Computed values

r2SCAN+rVV10 gives MoCl5 adsorbed on a full inhibitor layer of ethanethiol (bound by EtSH → C2H5S* + ½ H2; 5.9 per nm²) on clean Mo(110) (1.54 nm² supercell) (remark: the adsorbed precursor is ionized, so this holds only at about one per cell) a shortest molybdenum–hydrogen distance, from the molecule to an inhibitor of 2.83 Å, a vertical position of the precursor's Mo atom relative to the topmost non-hydrogen atom of the unperturbed layer, positive above of 2.5 Å and a Bader net charge of the adsorbate of -0.91 e.